First-principles data

La2 Lu1 Nb1 O7 (#40) / PBEsol (remark: doubtful: the cell and its end members may not have kept one structure) / ΔH_mix relative to La3NbO7 (Cmcm) and Lu3NbO7 (Cmcm): -18.76 meV/atom